Simulation summary

Calculations on the lithium–silicon neutral-atom pair in isolation (lowest state found, referenced to the free atoms) with scalar-relativistic LDA (remark: not checked against measurements) yield an interaction energy (2 Å apart) of -1.695 eV.
Calculations on the reaction Al(hfac)* + 2 F* → Al vacancy + AlF2(hfac)(g) at a top Al atom (originally bonded to 4 F and 2 O) on amorphous AlOF (with surface reconstruction, 1.39 nm² surface cell) with RPBE//r²SCAN+rVV10 (remark: not checked against measurements; a state may be metastable; one site of one small amorphous model) yield a desorption energy of the etch product of 1.60 eV.